Computed values

| Crystal | Symmetry | System | Functional | Remark | Energy of formation [eV] |
|---|---|---|---|---|---|
| Sn5CdSe6 | C2/m | neutral Sn-on-Se antisite defect (site 2 of 2), vs. pure elements, 36 atoms/cell | DFT-LDA | doubtful: it includes the strain energy of another functional's geometry | 1.42 |
| Hg2CuTi-type CoMn2Ge | - | neutral Mn-on-Ge antisite defect, vs. pure elements, 32 atoms/cell | r2SCAN+rVV10 | doubtful: it includes the strain energy of another functional's geometry | 0.65 |
| FeHf6Se2 | P31m | neutral Hf vacancy (14-fold site), vs. pure elements, 27 atoms/cell | r2SCAN meta-GGA | - | 2.29 |
| In5N2PAs2 | Imm2 | neutral In vacancy (next to 2 As and 2 P), vs. pure elements, 30 atoms/cell | DFT-LDA | doubtful: it includes the strain energy of another functional's geometry | 3.22 |
| ordered Sn0.25Si0.25Ge0.5 | P3m1 | neutral Ge vacancy (next to 3 Ge and 1 Sn), vs. pure elements, 32 atoms/cell | PBEsol+D3(BJ) | doubtful | 1.96 |
| ZnPd5Nb | P4/mmm | neutral Pd-on-Zn antisite defect, vs. pure elements, 28 atoms/cell | r2SCAN meta-GGA | - | 2.23 |
| Al10Cu2Pt3 | I4/mmm | neutral Al vacancy (next to 4 Cu), vs. pure elements, 30 atoms/cell | HSE06 hybrid DFT | doubtful: it includes the strain energy of another functional's geometry | 2.21 |
| Zn4PdSc | F-43m | neutral Pd vacancy, vs. pure elements, 24 atoms/cell | HSE06 hybrid DFT | doubtful: it includes the strain energy of another functional's geometry | 2.43 |
| ZnScMg2 | F-43m | neutral Sc vacancy, vs. pure elements, 32 atoms/cell | OFR2 | doubtful | -0.35 |
| K2SiAs2 | Ibam | neutral interstitial H, vs. pure elements, 30 atoms/cell | DFT-LDA | doubtful: it includes the strain energy of another functional's geometry | 0.98 |
| In3Al2N5 | Imm2 | neutral In vacancy (site 2 of 2), 30-atom cell, from the pure elements | DFT (PBEsol) | - | 6.36 |
| Mg5PdZn2 | Fmmm | neutral Mg vacancy (6-fold site), 32-atom cell, from the pure elements | DFT-LDA | - | 0.64 |
| Fe2Pt3Ni3 | Pmmm | neutral Ni vacancy (site 3 of 3), 32-atom cell, from the pure elements | DFT (PBEsol) | - | 1.56 |
| Bi3Mg4K | P4/mmm | neutral Mg interstitial, vs. pure elements, 32 atoms/cell | r2SCAN meta-GGA | doubtful | 1.43 |
| Pd2Mg4Sr | P42/mnm | neutral Pd vacancy, vs. pure elements, 28 atoms/cell | r2SCAN meta-GGA | - | 1.88 |
| HfPd2Ag | P4/mmm | neutral Ag-on-Hf antisite, 32-atom cell, from the pure elements | r2SCAN meta-GGA | - | 1.43 |